DFT results

monosodium phosphoramidate (space group P6₃) by r2SCAN meta-GGA → ratio of bulk to shear moduli (K/G) 1.49, longitudinal sound velocity vL 6.02 km s⁻¹, S-wave velocity VS 3.58 km s⁻¹, average elastic wave velocity vm 3.97 km s⁻¹, Debye temperature 558 K, minimum lattice thermal conductivity 1.6 W/(m K)
CN₂O₃Sc₆ (space group C2/m) by r2SCAN meta-GGA (remark: metallic, and in good metals electrons carry most of the heat) → ratio of bulk to shear moduli (K/G) 1.35, longitudinal sound velocity vL 9.36 km s⁻¹, S-wave velocity VS 5.71 km s⁻¹, average elastic wave velocity vm 6.31 km s⁻¹, Debye temperature 834 K, minimum lattice thermal conductivity 2.3 W/(m K)
TiWMn (space group I4mm) by r2SCAN meta-GGA (remark: metallic, and in good metals electrons carry most of the heat) → ratio of bulk to shear moduli (K/G) 1.95, longitudinal sound velocity vL 5.87 km s⁻¹, S-wave velocity VS 3.24 km s⁻¹, average elastic wave velocity vm 3.61 km s⁻¹, Debye temperature 446 K, minimum lattice thermal conductivity 1.2 W/(m K)
AsBiSc₂ (space group R-3m) by r2SCAN meta-GGA (remark: metallic, and in good metals electrons carry most of the heat) → ratio of bulk to shear moduli (K/G) 1.72, longitudinal sound velocity vL 4.55 km s⁻¹, S-wave velocity VS 2.60 km s⁻¹, average elastic wave velocity vm 2.89 km s⁻¹, Debye temperature 300 K, minimum lattice thermal conductivity 0.66 W/(m K)
P₄Pr₃Rb₃S₁₆ (space group P-1) by r2SCAN+rVV10 → ratio of bulk to shear moduli (K/G) 1.93, longitudinal sound velocity vL 3.30 km s⁻¹, S-wave velocity VS 1.83 km s⁻¹, average elastic wave velocity vm 2.04 km s⁻¹, Debye temperature 203 K, minimum lattice thermal conductivity 0.43 W/(m K)
HfTiZr₂ (space group I-4m2) by r2SCAN meta-GGA (remark: metallic, and in good metals electrons carry most of the heat) → ratio of bulk to shear moduli (K/G) 2.81, longitudinal sound velocity vL 4.15 km s⁻¹, S-wave velocity VS 2.04 km s⁻¹, average elastic wave velocity vm 2.29 km s⁻¹, Debye temperature 245 K, minimum lattice thermal conductivity 0.59 W/(m K)
RhYZn₃ (space group P2₁/m) by r2SCAN meta-GGA (remark: metallic, and in good metals electrons carry most of the heat) → ratio of bulk to shear moduli (K/G) 2.98, longitudinal sound velocity vL 4.28 km s⁻¹, S-wave velocity VS 2.06 km s⁻¹, average elastic wave velocity vm 2.31 km s⁻¹, Debye temperature 268 K, minimum lattice thermal conductivity 0.71 W/(m K)
Zr8Pd3Cu (space group P4/mmm) by r2SCAN meta-GGA (remark: metallic, and in good metals electrons carry most of the heat) → ratio of bulk to shear moduli (K/G) 2.60, longitudinal sound velocity vL 4.94 km s⁻¹, S-wave velocity VS 2.49 km s⁻¹, average elastic wave velocity vm 2.80 km s⁻¹, Debye temperature 307 K, minimum lattice thermal conductivity 0.75 W/(m K)